DFT results

beta-Y2Si2O7 [C2/m], -1% biaxial strain in the (001) plane
functional: MACE-MPA-0 (machine-learned potential)
energy relative to the unstrained cell: 1.587 meV/atom
mean in-plane stress, positive in tension: -1.901 GPa

Pt3TeS5 [Cm], uniaxial strain ∥ [010]: +3%, transverse dimensions constant
functional: BEEF-vdW
remark: doubtful: it relaxed to a cell whose proportions differ from the given one's by over 8%
energy relative to the unstrained cell: 8.485 meV/atom
uniaxial stress, positive in tension: 4.029 GPa

Ga2At3 [I41/amd], +1.5% biaxial strain in (110), no Poisson relaxation
functional: DFT-PBEsol
energy relative to the unstrained cell: 2.440 meV/atom
mean in-plane stress, positive in tension: 0.713 GPa

GaBAs2 [P3m1], -1.2% biaxial strain in the (0001) plane
functional: TM
energy relative to the unstrained cell: 3.781 meV/atom
mean in-plane stress, positive in tension: -3.004 GPa

CGe2Si5 [I-42m], +1.5% shear strain between [110] and [001]
functional: DFT-PBEsol
energy relative to the unstrained cell: 1.083 meV/atom
shear stress: 1.315 GPa

In2S3 [Imm2], -1% uniaxial strain along [100]
functional: SevenNet-l3i5 (machine-learned potential)
energy relative to the unstrained cell: 0.467 meV/atom
uniaxial stress, positive in tension: -0.540 GPa

wolframite-type scandium niobate [P2/c], +1% [001] uniaxial strain
functional: DFT-PBEsol
energy relative to the unstrained cell: 0.727 meV/atom
uniaxial stress, positive in tension: 2.039 GPa

rhombohedral bismuth telluride [R-3m], -3% [11-20] uniaxial strain
functional: SevenNet-l3i5+D3(BJ) (machine-learned potential)
energy relative to the unstrained cell: 3.212 meV/atom
uniaxial stress, positive in tension: -1.017 GPa

cubic thoria, -1.5% [111] uniaxial strain
functional: DFT-r2SCAN
energy relative to the unstrained cell: 2.256 meV/atom
uniaxial stress, positive in tension: -3.165 GPa

Zn2SSe [P-4m2], +2.4% biaxial strain in (001), no Poisson relaxation
functional: optB88-vdW
energy relative to the unstrained cell: 10.46 meV/atom
mean in-plane stress, positive in tension: 3.023 GPa

paratellurite (tellurium dioxide), (110) biaxial strain, ε = -2%
functional: SevenNet-l3i5 (machine-learned potential)
energy relative to the unstrained cell: 4.327 meV/atom
mean in-plane stress, positive in tension: -2.391 GPa

Zn2Cu4Y [I4/mmm], (001) biaxial strain, ε = +2.25%
functional: DFT-r2SCAN
remark: doubtful: two programs disagree under PBEsol
energy relative to the unstrained cell: 10.03 meV/atom